Simulation summary

formula & symmetry & functional & result \\
\hline
monoclinic CsUO3Cl & P21/m & DFT-r2SCAN & mh* along b 2.5 mₑ; effective mass of holes at 2° to the a-axis 18 mₑ \\
SnO & Cmce & r2SCAN+rVV10 & c-axis hole effective mass 0.33 mₑ; hole effective mass along [100] 1.8 mₑ; mh* along b 4.9 mₑ \\
MnInTiTe3 & P21/m & r2SCAN+rVV10 & hole mass along an axis tilted 19° from [10−1] 0.47 mₑ; hole mass along an axis tilted 16° from [101] 0.52 mₑ; mh* along b 0.74 mₑ \\
orthorhombic CH4N4O2 & Fdd2 & r2SCAN+rVV10 & c-axis hole effective mass 2.4 mₑ; hole effective mass along [100] 6.7 mₑ; mh* along b 16 mₑ \\
trigonal KCa7Si3O12F3 & P31c & DFT-r2SCAN & mh (∥ ab) 37 mₑ; c-axis hole effective mass 6.2 mₑ \\
rhombohedral Sr3IrO6 & R-3 & DFT-r2SCAN & mh (∥ ab) 5.4 mₑ; c-axis hole effective mass 5.3 mₑ \\
monoclinic Ca6AsP2N & P21/c & DFT-r2SCAN & m* of holes at 8° from the normal to (001) 1.8 mₑ; effective mass of holes at 8° to the a-axis 3.5 mₑ; mh* along b 3.6 mₑ \\
orthorhombic Sr2ZnZrSe5 & Cmc21 & r2SCAN+rVV10 & c-axis hole effective mass 0.58 mₑ; hole effective mass along [100] 0.94 mₑ; mh* along b 1.3 mₑ \\
monoclinic BaSr(CN2)Br2 & Cm & DFT-r2SCAN & effective mass of holes at 6° to the a-axis 1.6 mₑ; mh* along b 8.5 mₑ; m* of holes at 6° from the normal to (001) 20 mₑ \\
triclinic Na2Mg(SO3)2·2H2O & P-1 & r2SCAN+rVV10 & hole mass along an axis tilted 14° from [111] 16 mₑ; hole mass along an axis tilted 18° from [1−1−1] 26 mₑ \\
GdP5 & P21/m & DFT-r2SCAN & effective mass of holes at 12° to the a-axis 0.51 mₑ; mh* along b 0.75 mₑ; m* of holes at 12° from the normal to (001) 2.1 mₑ \\
tetragonal La2AcO4Br & P4/mmm & DFT-r2SCAN & mh (∥ ab) 1.3 mₑ \\
orthorhombic PbTbCuSe3 & Pnma & DFT-r2SCAN & mh* along b 0.53 mₑ; hole effective mass along [100] 1.8 mₑ; c-axis hole effective mass 2.1 mₑ \\
triclinic C13H12Cl3N3Zn & P-1 & r2SCAN+rVV10 & effective mass of holes at 2° to the a-axis 12 mₑ \\
RbTlAl2Br8 & R-3 & r2SCAN+rVV10 & mh (∥ ab) 2.1 mₑ; c-axis hole effective mass 7.2 mₑ \\
C2H6OSe & P-1 & r2SCAN+rVV10 & hole mass along an axis tilted 6° from [1−1−1] 5.0 mₑ; hole mass along an axis tilted 11° from [101] 5.8 mₑ; hole mass along an axis tilted 20° from [110] 9.8 mₑ \\